Task: estimate the r2SCAN result for the (111) AlNi surface [Pm-3m] (slab thickness 16.5 Å, 1×1 cell, relaxed, interplanar spacing at the cleavage plane 0.83 Å, terminations Ni and Al, Al side, Al site at depth 1.50 Å from the outermost atom).
Answer: outward relaxation relative to the bulk-terminated position 0.10 angstrom, lateral displacement relative to the bulk-terminated position 0.00 angstrom, net Bader charge 1.79 e and minimum Al-Ni distance 2.428 angstrom

Task: estimate the PBEsol result for the step along [010] on the Al-ended (100) surface of RuAl [Pm-3m] (unreconstructed, one layer high, from the vicinal (501) surface with terraces 14.9 Å wide, second lowest-energy edge termination in PBEsol at midway chemical potentials, whose least coordinated atom is Al with 8 neighbours, with 0.5 fewer Al atoms per period than the crystal and its terraces would have, mean over the Ru atoms with 13 neighbours within 3.09 Å).
Answer: z − z$_{bulk}$ (z along the outward normal of the vicinal surface) 0.06 angstrom, average bond length change relative to bulk -0.6 % and mean energy of the filled d states (E$_{F}$ set to zero) -2.37 eV

Task: estimate the PBEsol result for the ledge along [01-1] characteristic of vicinal planes tilted towards (111) from the (211) face of Mo [Im-3m] (stepped (322) face without reconstruction, monolayer steps, 9.0 Å terrace width, 10-coordinate Mo atom counting bonds up to 3.25 Å).
Answer: z − z$_{bulk}$ (z along the outward normal of the vicinal surface) -0.08 angstrom, average bond length change relative to bulk -1.7 % and mean energy of the filled d states (E$_{F}$ set to zero) -2.54 eV

Task: estimate the PBEsol result for the [1-10] step on the (110) surface of MoSi$_{2}$ (C11b structure, unreconstructed, one layer high, from the vicinal (1 1 -1) surface with terraces 7.8 Å wide, second lowest-energy edge termination in PBEsol at midway chemical potentials, whose least coordinated atom is Si with 5 neighbours, stoichiometric, for the Mo atom with 8 neighbours within 3.13 Å).
Answer: z − z$_{bulk}$ (z along the outward normal of the vicinal surface) -0.11 angstrom, average bond length change relative to bulk -1.5 % and mean energy of the filled d states (E$_{F}$ set to zero) -2.41 eV